* thermal atomic layer deposition of ruthenium from Ru(acac)2(CO)2 and H2 on the Ru(10-15) surface, doses: 10 Pa for 2 s then 100 Pa for 10 s, with 5 s purges, acac: acetylacetonate: a mean-field microkinetic model on rev-vdW-DF2 (worse than guessing on published processes) (remark: this model missed its lab check; every site acts as a step edge in the model; the model has no sink for the precursor's carbon, so any that stays limits growth; no growth of Ru, with solid C favoured; that may be false, as this functional puts deposition too far uphill; not yet steady) net areal density of Ru atoms added per cycle at 100 °C 0.093 atoms/nm²